Formula; Symmetry; Method; Absolute difference between majority- and minority-spin VBM energies [eV]; Conduction band edge splitting ΔEc between spin channels [eV]
WTeCl9; P-1; r2SCAN+U+rVV10; 0.99; 0.51
MgCr2O2(PO4)2; P1; r2SCAN+U; 1.10; 1.93
NaEuHgSb; F-43m; r2SCAN+rVV10; 0.62; 0.24
Rb2CeUTe4; P2/m; r2SCAN+rVV10; 1.42; 0.28
Fe10O9F11; P1; r2SCAN+U; 0.89; 0.05
RbAgPuCl5; C2/c; r2SCAN+U; 0.66; 1.56
ZnV3O8; P21/m; r2SCAN+U; 1.88; 0.19
Sr4IrO6; R-3c; r2SCAN; 0.22; 2.57
C12H28N6NiS2; P-1; r2SCAN+rVV10; 0.44; 1.84
(ClO2)RhF5; P21/c; r2SCAN+rVV10; 0.28; 0.29
Mn3Cr3O8; C2/m; r2SCAN+U; 0.33; 1.31
EuMgNiH4; P213; r2SCAN; 1.06; 0.36
PaP2S6; P42/m; r2SCAN+rVV10; 1.71; 0.41
Ba2MgV2Si4O14; P1; r2SCAN+U; 2.65; 1.10
Mg2MnGaN4; Pmn21; r2SCAN; 1.25; 0.75
Rb2AgNp3S8; P1; r2SCAN+rVV10; 0.24; 1.03